Calculated properties

[ωB97M-V/C-PCM//B3LYP-D4] scission of the B–O bond in the borosilicate glass model cluster BF2-OSi(OH)3 by aqueous OH⁻, 1 M etchant, 3 more waters treated explicitly, associative channel (remark: this method missed its lab check; no saddle was found, so a constrained structure stands in for it): relative free energy of TS2 at 25 °C (B-O cleavage, separated reactants taken as zero) = -18.1 kJ/mol
[ωB97M-V/SMD//B3LYP-D4] the aqueous cleavage of the Si-O bond of Si(CH2CH2CF3)(CH3)2-OSiH3 (a cluster model of a silylated oxide or low-k film) by acid hydrolysis with H3O⁺, 3 further explicit waters, etchant at 1 mol/L, associative path (remark: this method missed its lab check; in ωB97M-V/SMD it lies below a neighboring minimum, so is no barrier from that side; probably too high, as the hydronium must stay beside the bond): relative free energy of TS2 at 25 °C (Si-O cleavage, separated reactants taken as zero) = 92.7 kJ/mol